DFT results

formula & case & method & remark & shortest lattice parameter of the pseudocubic cell [angstrom] & intermediate-length cell edge in the pseudocubic setting [angstrom] & longest pseudocubic lattice constant [angstrom] \\
\hline
antipolar orthorhombic (Pbca) HfO2 with Y on 3.12% of the cation sites and V on 3.12% of the cation sites & stress-free, one quasi-random Hf30YVO64 cell & r²SCAN+rVV10 & not checked against measurements & 4.989 & 5.049 & 5.217 \\
Hf0.5Zr0.5O2 (polar orthorhombic Pca2₁) doped with Sr on 3.12% of the cation sublattice and charge-balanced by vacancies on 1.56% of O sites & epitaxially strained to the (001) plane of the polar phase at +2% biaxial strain, in its own lowest-energy orientation, single Zr16Hf15SrO63 SQS & LDA & not checked against measurements & 4.939 & 5.103 & 5.311 \\
orthorhombic (oIII, Pca2_1) ZrO2 with 1.56% of its oxygen sites left vacant without charge compensation & lattice-matched to the (001) plane of the polar phase at -2% biaxial strain, in its own lowest-energy orientation, Zr32O63 supercell & LDA & not checked against measurements & 4.916 & 5.108 & 5.228 \\
antipolar orthorhombic (Pbca) ZrO2 co-doped with 3.12 cat.% Ba and 3.12 cat.% Mo & 0 GPa, Zr30BaMoO64 quasirandom supercell, single configuration & PBEsol & not checked against measurements & 5.041 & 5.092 & 5.261 \\